First-principles data

DFT (r2SCAN) run on MgPbAl4O8 (space group F-43m) finished: lowest zone-center optical phonon frequency (negative if imaginary) = 151.5 cm-1
MACE-MPA-0 (machine-learned potential) run on ordered RbCl0.8I0.2 (space group P4/mmm), at a pressure of 0.5 GPa finished: lowest zone-center optical phonon frequency (negative if imaginary) = -59.12 cm-1